perovskite CaTiO3 with 7 Zr for Ti in 8 formula units, one quasi-random cell, stress-free, space group P-1, pseudocubic axes a ≤ b ≤ c, single domain at 0 K and fixed strain
functional: LDA
remark: the same calculation in r2SCAN+rVV10 missed its lab check; r2SCAN+rVV10 overestimates undoped CaTiO3's permittivity
average static dielectric constant: 52.9
static ε_r (E ∥ a): 75.6
static dielectric tensor component ε_bb: 41.5
static relative permittivity along the c axis: 41.6